Simulation summary

| Formula | Space group | Case | Method | Remark | top zone-centre optical mode [cm^-1] |
|---|---|---|---|---|---|
| LaLuCu2O2Se2 | P4mm | - | DFT-PBEsol | without LO-TO splitting | 489 |
| BTe | P-3m1 | - | rVV10 | without LO-TO splitting | 975 |
| C4O6 | P2_1/c | at 4 GPa | r2SCAN+D3(BJ) | without LO-TO splitting | 1922 |
| Cu2CaSiTe4 | I-42m | - | DFT-r2SCAN | without LO-TO splitting | 353 |
| Ga3Hg3Te2SeI3 | P31m | - | PET-OMat-S+D3(BJ) (machine-learned potential) | without LO-TO splitting | 252 |
| GaZn2AuSr | Imm2 | - | PET-MAD-S 1.6 (machine-learned potential) | without LO-TO splitting | 178 |
| NiAs-type CuSn | - | +2.4% biaxial strain in the (10-10) plane | HSE03 | without LO-TO splitting | 197 |
| AlCuMg2Se4 | I-42m | - | PBEsol+D3 | without LO-TO splitting | 361 |